Q: What does a mean-field microkinetic model on rev-vdW-DF2 (worse than guessing on published processes) give for nickel thermal ALD on the Ni(111) surface by alternating NiCl2 and CH3OH pulses (doses: 10 Pa for 2 s then 100 Pa for 10 s, with 5 s purges) (remark: this model missed its lab check; growth may be false or begin too cold, as the functionals may put it too far downhill; may miss an oxide, with no Hubbard U; no growth of Ni)?
A: The net growth per cycle (GPC) of Ni at 300 °C is 0.054 atoms/nm².